According to AM05, ordered GaAl₀.₅In₀.₅O₃ [Cm, monoclinic] (remark: doubtful) has a hole conductivity effective mass (directional harmonic mean) of 3.443 m_0. According to BLYP, Fe substituting for Zn (site 4 of 4) in MgZn2O3 [P3m1] (25% Fe) has a net magnetic moment of the simulation cell (spin only) of 4.094 Bohr magnetons and a maximum site-projected spin moment of 3.626 Bohr magnetons. In experiments on Co (Fm-3m), the saturation moment per atom is 1.7 μB (fcc, bulk phase value). At the DFT (PBEsol) level, fcc Co shows a magnetic moment of 1.61 Bohr magnetons per atom. According to SevenNet-l3i5 (machine-learned potential), MoAl₂ intermetallic [Cmmm, orthorhombic] has a volume per atom of 15.2 Å3/atom. According to revPBE, a neutral F interstitial in Y3LuO6 [R3] (30-atom cell) has a net magnetic moment of the simulation cell (spin only) of 1 Bohr magnetons and a maximum site-projected spin moment of 0.128 Bohr magnetons. At the DFT (PBEsol) level, Ag₂GeS₃(100) [Cmc2₁, orthorhombic] (11.7 Å thin film) shows a conduction band minimum below the vacuum level of 4.53 eV. At the HSE06@PBE level, the (11-20) surface of BAlAsBi [R3m] (3.9 Å film) shows an IP of 5.26 eV. According to DFT (PBEsol), Hf3NbN4 [C2/m] has a near-Fermi-level density of states (DOS, window half-width ≈ 0.4 eV) of 0.310 states/eV per atom. According to WC, C49 HfSi₂(001) [Cmcm, orthorhombic] (9.1 Å thin film) (remark: doubtful: it includes the strain energy of another functional's geometry) has a surface energy σ of 1.70 J m⁻². According to DFT (LDA), a sheet of ordered In₀.₅Ga₀.₅S [R3m, rhombohedral] (layer number N = 1) has a conduction-band effective mass of 0.21 m_0. According to DFT (PBEsol), Y substituting for Ce in CeLaRu4 [F-43m] (1 in 4) has a substitutional energy of 0.07 eV. Experimentally, undoped KTa0.5Nb0.5O3 (alloy) has a band gap of 3.6 eV. At the PBE0@PBE level, neutral Oᵢ in ordered KTa₀.₅Nb₀.₅O₃ [Fm3̄m, cubic] (periodic cell with 30 atoms) shows a calculated largest spacing between adjacent energy levels near the Fermi level of 3.822 eV, a calculated energy gap between occupied and unoccupied states of 3.822 eV, a net magnetic moment of the simulation cell (spin only) of 2 Bohr magnetons and a maximum site-projected spin moment of 0.851 Bohr magnetons.